The ligand transfer F* + SnCl4 → Cl* + SnFCl3, which hands Cl to a top Si atom (originally bonded to 3 O and 1 F) on amorphous SiO2 with 4.1 F/nm² (1.45 nm² cell) was studied in r²SCAN+rVV10 (remark: not checked against measurements; one patch of a glass that a learned potential made; the surface is metastable, as it has a lower form), where its reactant adsorption energy before reaction (negative means binding) equals -0.60 eV, its energy change of reaction, separated reactants to products after desorption equals 0.90 eV, its E(adsorbed products) − E(separated reactants) equals 0.53 eV and its E_des(product) equals 0.37 eV. Within rev-vdW-DF2//r²SCAN+rVV10, the reaction ZrCp(NMe2)3 → Zr(C5H5)(NMe2)2* + NMe2* (dissociative adsorption) on bare Si(100), with buckled dimers (p(2×2)) (1.18 nm² cell) (remark: not checked against measurements) is found to have an E_ads before reaction (negative = bound) of -3.31 eV, a ΔE_rxn (separated reactants → product) of -3.63 eV and a ΔE from the isolated reactants to the product at the lowest-energy site found of -4.66 eV.